| Crystal | Space group | Case | Theory | Remark | Electron affinity [eV] |
|---|---|---|---|---|---|
| Pb2SnS3 | No. 59 | (010) face, 6.2 Å thin film | BLYP | - | 3.28 |
| Li2Ba2SbBi | No. 187 | (11-20) face, 12.3 Å thin film | HSE06 | - | 2.57 |
| NaBeP | P63/mmc | (11-20) surface, 5.5 Å film | SOGGA | - | 3.20 |
| NiAs-type MgSe | P63/mmc | (10-10) surface, 10.0 Å film | r2SCAN | - | 3.63 |
| PbClI | No. 129 | (100) face, 9.5 Å thin film | r²SCAN+rVV10 | - | 3.68 |
| BaPbHgO2Br2 | No. 8 | (010) face, 10.3 Å thin film | HSE06 | - | 2.00 |
| BiIn2GaS6 | No. 11 | (010) face, 7.6 Å thin film | r2SCAN | - | 4.20 |
| ordered GaP0.6As0.4 | No. 44 | (100) face, 3.9 Å thin film | LDA+SOC | - | 3.94 |
| CoPt2O6 | No. 162 | (11-20) face, 10.2 Å thin film | HISS | doubtful | 5.69 |
| AgAlSe2 | P3m1 | (11-20) surface, 3.7 Å film | optB88-vdW | - | 3.42 |
| SnPtS2Se2 | No. 8 | 2D form, 4 layers thick | HSE06+D3 | doubtful | 4.36 |
| tetragonal CaCl2 | - | (101) face, 3.5 Å thin film | PBEsol | - | 2.17 |
| RbNaS | No. 129 | (100) face, 11.6 Å thin film | HSE06 | - | 1.50 |
| HfSn2S6 | No. 162 | 2D form, 2 layers thick | r²SCAN+D3(BJ) | - | 5.80 |
| Cs2CrF6 | No. 225 | (110) face, 6.3 Å thin film | N12-SX | - | 4.94 |
| Sc2V2O7 | No. 12 | (010) face, 8.9 Å thin film | HSE06 | - | 2.46 |
| Hf2ZrTiSe8 | P2/m | sheet, 2 layers | LDA | - | 5.56 |
| HfS | No. 109 | (110) face, 17.9 Å thin film | r2SCAN | - | 2.77 |
| Mg2AuGaSe4 | No. 121 | (100) face, 8.9 Å thin film | HSE06 | - | 4.44 |
| BiSF | P63mc | (11-20) surface, 4.0 Å film | r²SCAN+rVV10 | - | 3.19 |
| Bi5Sb7 | No. 8 | (010) face, 13.2 Å thin film | HSE06 | doubtful: the cells may differ in a second way, such as a distortion that only some of them made, so their differences needn't come from the stated change | 4.26 |
| Cs3TaO4 | No. 121 | (100) face, 15.3 Å thin film | PBEsol | - | 1.96 |
| KMnSbI6 | P312 | (11-20) surface, 15.1 Å film | HSE06 | - | 3.58 |
| IrAsTe | No. 29 | (010) face, 6.2 Å thin film | PBEsol | - | 4.43 |